DFT results

With HSE06 hybrid DFT, we obtain for Ba2IrNiO6 (barium iridium nickel oxide) (No. 225) a calculated VBM–CBM gap of 1.72 eV.
Calculations on CaAcGaO4 (calcium actinium gallium oxide) (No. 107) (on the lattice of SrAcGaO4) with r2SCAN meta-GGA yield a calculated VBM–CBM gap of 3.87 eV.
Calculations on Cd2Si3GeO10 (No. 2) with HSE06 hybrid DFT yield a calculated VBM–CBM gap of 4.76 eV.
Calculations on Li3SbS4 (lithium thioantimonate) (No. 121) with HSE06 hybrid DFT yield a calculated VBM–CBM gap of 3.35 eV.